| compound | space group | case | functional | bulk modulus B$_0$ [GPa] |
|---|---|---|---|---|
| Al$_4$P$_3$N | Amm2 | - | PET-OMAD-S (machine-learned potential) | 95 |
| Ni$_2$Pt$_2$GeSi$_3$ | Pm | 1/1 SL | MACE-MPA-0 (machine-learned potential) | 160 |